{"formula": "Zr2NbC2N", "sg": "I4/mmm", "xc": "PBEsol+DMFT", "theoretical energy band gap [eV]": 0.00}
{"formula": "Fr2LuAgBr6", "sg": "Fm-3m", "case": "-1.5% [110] uniaxial strain", "xc": "PET-MAD-S 1.6 (machine-learned potential)", "strain energy per atom [meV/atom]": 0.680, "σ (uniaxial, tension positive) [GPa]": -0.415}